DFT results

Task: estimate the PBE0-D3(BJ)//ωB97X-D3(BJ) result for the gas-phase reaction SiH₃N(CH₃)₂ + H₂O₂ → SiH₂(N(CH₃)₂)(OOH) + H₂ (remark: the same calculation in ωB97M-V missed its lab check on activation energies).
Answer: activation enthalpy at 298 K (from separated reactants, singlet path) 118.4 kJ/mol

Q: What does ωB97M-V//ωB97X-D3(BJ) give for the gas-phase abstraction Si(CH3)3(N(CH3)2) + Cl → Si(CH2)(CH3)2(N(CH3)2) + HCl (remark: this method missed its lab check on activation energies; the saddle lies below the separated products)?
A: The activation enthalpy at 298 K (from separated reactants, doublet path) is -19.6 kJ/mol.